DFT results

transition-state theory on r2SCAN+rVV10 gives MoCl5 adsorbed on a full inhibitor layer of (dimethylamino)dimethyl(octyl)silane (bound by SiMe2(nOct)(NMe2) → SiC11H26N* + CH3*; 1.3 per nm²), less one molecule per cell, on bare W(110) (1.48 nm² cell, gas at 10 Pa) (remark: not checked against measurements; the inhibitors move aside, over an unknown barrier; with estimated vibrations) a log10 of the equilibrium fractional coverage by the intact molecule at 400 °C, ignoring reactions of 0.0.

transition-state theory on r2SCAN+rVV10 gives trichloro(cyclopentadienyl)hafnium adsorbed on amorphous SiO2 film surface with an areal OH density of 4.1/nm² (in-plane cell area 1.45 nm², pressure of the gas 10 Pa) (remark: not checked against measurements; one patch of a glass that a learned potential made; the slab has a lower form) a log10 of the equilibrium fractional coverage by the intact molecule at 250 °C, ignoring reactions of -5.2.

transition-state theory on optB88-vdW//r2SCAN+rVV10 gives isopropoxodimethylaluminium adsorbed on a full inhibitor layer of butanethiol (bound by BuSH → C4H9S* + ½ H2; 5.7 per nm²) on bare Ru(0001) (1.57 nm² cell, gas at 10 Pa) (remark: not checked against measurements; with estimated vibrations) a log10 of the equilibrium fractional coverage by the intact molecule at 250 °C, ignoring reactions of -8.7.

transition-state theory on optB88-vdW//r2SCAN+rVV10 predicts that dichlorobis(cyclopentadienyl)hafnium adsorbed on a full inhibitor layer of acetylacetone (enol) (bound by Hacac + OH* → C5H7O2* + H2O; 3.3 per nm²), less one molecule per cell, on amorphous HfO2 film surface with an areal OH density of 6.7/nm² (in-plane cell area 1.19 nm², pressure of the gas 10 Pa) (remark: not checked against measurements; one patch of a glass that a learned potential made; with estimated vibrations) has a log10 of the equilibrium fractional coverage by the intact molecule at 250 °C, ignoring reactions of -6.5.

transition-state theory on ωB97M-V//r2SCAN+rVV10 gives tetrakis(dimethylamido)hafnium adsorbed on a full inhibitor layer of acetylacetone (enol) (bound by Hacac + OH* → C5H7O2* + H2O; 3.6 per nm²) on amorphous Al2O3 with 7.2 OH per nm² (1.11 nm² cell, gas at 10 Pa) (remark: not checked against measurements; one patch of a glass that a learned potential made; the slab has a lower form; with estimated vibrations) a log10 of the equilibrium fractional coverage by the intact molecule at 250 °C, ignoring reactions of -11.1.

transition-state theory on HSE06-D3(BJ)//r2SCAN+rVV10 predicts that bis(ethylcyclopentadienyl)ruthenium adsorbed on a full inhibitor layer of (dimethylamino)trimethylsilane (bound by SiMe3(NMe2) + H* → SiC3H9* + C2H7N; 2.0 per nm²) on (0001) surface of β-Si3N4 with 6.0 OH and 6.0 NH groups per square nanometre (in-plane cell area 1.50 nm², pressure of the gas 10 Pa) (remark: not checked against measurements; the slab has a lower form; with estimated vibrations) has a log10 of the equilibrium fractional coverage by the intact molecule at 250 °C, ignoring reactions of -8.5.

transition-state theory on r2SCAN+rVV10 gives dichlorobis(cyclopentadienyl)hafnium adsorbed on a full inhibitor layer of acetylacetone (enol) (bound by Hacac → C5H7O2* + ½ H2; 2.7 per nm²), less one molecule per cell, on clean (111) facet of Cu (in-plane cell area 1.48 nm², pressure of the gas 10 Pa) (remark: not checked against measurements; the inhibitors move aside, over an unknown barrier; with estimated vibrations) a log10 of the equilibrium fractional coverage by the intact molecule at 250 °C, ignoring reactions of -4.7.

transition-state theory on ωB97M-V//r2SCAN+rVV10 predicts that trichloro(cyclopentadienyl)hafnium adsorbed on W native oxide, modeled as a-WO3 with 4.1 OH/nm² (in-plane cell area 1.46 nm², pressure of the gas 10 Pa) (remark: not checked against measurements; one patch of a glass that a learned potential made) has a log10 of the equilibrium fractional coverage by the intact molecule at 250 °C, ignoring reactions of -2.5.

transition-state theory on optB88-vdW//r2SCAN+rVV10 predicts that MoCl5 adsorbed on a full inhibitor layer of ethanol (bound by EtOH → C2H5O* + ½ H2; 5.9 per nm²) on clean (110) facet of Mo (in-plane cell area 1.54 nm², pressure of the gas 10 Pa) (remark: not checked against measurements; the adsorbed precursor is ionized, so this holds only at about one per cell; with estimated vibrations) has a log10 of the equilibrium fractional coverage by the intact molecule at 400 °C, ignoring reactions of 0.0.

transition-state theory on optB88-vdW//r2SCAN+rVV10 predicts that tricarbonyl(trimethylenemethane)ruthenium adsorbed on a full inhibitor layer of acetic acid (bound by AcOH + OH* → C2H3O2* + H2O; 4.1 per nm²), less one molecule per cell, on amorphous TiO2 film surface with an areal OH density of 4.1/nm² (in-plane cell area 1.46 nm², pressure of the gas 10 Pa) (remark: not checked against measurements; one patch of a glass that a learned potential made; with estimated vibrations) has a log10 of the equilibrium fractional coverage by the intact molecule at 250 °C, ignoring reactions of -5.1.

transition-state theory on r2SCAN+rVV10 gives hydridodimethylaluminium adsorbed on pristine (100) surface of TiN (in-plane cell area 1.16 nm², pressure of the gas 10 Pa) (remark: not checked against measurements) a log10 of the equilibrium fractional coverage by the intact molecule at 250 °C, ignoring reactions of 0.0.

transition-state theory on rev-vdW-DF2//r2SCAN+rVV10 predicts that HfCl4 adsorbed on a full inhibitor layer of ethanol (bound by EtOH + OH* → C2H5O* + H2O; 4.7 per nm²), less one molecule per cell, on amorphous Ta2O5 film surface with an areal OH density of 4.7/nm² (in-plane cell area 1.27 nm², pressure of the gas 10 Pa) (remark: not checked against measurements; one patch of a glass that a learned potential made; the slab has a lower form; with estimated vibrations) has a log10 of the equilibrium fractional coverage by the intact molecule at 250 °C, ignoring reactions of -3.5.